Benchmark for Ti2Rh (I4/mmm)

### Lattice constant a
| source | value | notes |
|---|---|---|
| DFT (r2SCAN) | 3.05 Å | calculated |
| DFT (PBEsol) | 3.03 Å | calculated |
| experiment | 3.078 Å | MoSi2 type |
| experiment | 3.06 Å | MoSi2 type, alloy with 30 at.% Rh |

### Lattice constant c
| source | value | notes |
|---|---|---|
| DFT (PBEsol) | 9.683 Å | calculated |
| DFT (r2SCAN) | 9.808 Å | calculated |
| experiment | 9.882 Å | MoSi2 type |
| experiment | 9.81 Å | MoSi2 type, alloy with 30 at.% Rh |